Computed values

Ca₃WO₆ (010) [P2₁/c] grown on SiGe (110) [F-43m] was studied in r²SCAN+rVV10, where its interfacial work of separation equals 1.77 J m⁻², its d_min (film–substrate) equals 1.70 Å and its potential step due to the interface dipole equals -1.91 eV.
Within r²SCAN+rVV10, LiI (100) [Fm-3m] grown on MgSiAs₂ (101) [I-42d] is found to have an interfacial work of separation of 0.288 J m⁻², a d_min (film–substrate) of 2.53 Å and a potential step due to the interface dipole of -0.923 eV.